- InScTe2, (10-10)-oriented slab, thickness t ≈ 11 Å (ordered-cell indices): DFT-PBEsol DOS within ~0.2 eV of E_F 0.356 states/eV per atom
- rhombohedral AlRu4Ta2Ti (R-3m), (11-20) slab, 4.3 Å thick layer: WC DOS within ~0.2 eV of E_F 0.614 states/eV per atom